Simulation summary

With r2SCAN, we obtain for the (100) Ca₂Cu₂Sn surface (space group No. 15) (14.1 Å film) a mean nearest-neighbour (NN) spacing of 2.717 Å, a distance between the top and bottom atomic planes of the slab of 12.40 Å and a minimum interatomic distance of 2.456 Å.
With r2SCAN, we obtain for the (010) ScHfAu₄ surface (space group No. 12) (3.5 Å film) a mean nearest-neighbour (NN) spacing of 2.706 Å, a distance between the top and bottom atomic planes of the slab of 2.577 Å and a minimum interatomic distance of 2.691 Å.